Calculated properties

Q: What does r2SCAN+D4 give for SeO2 (P2_12_12_1, no. 19)?
A: The computed minimum direct band gap is 3.58 eV.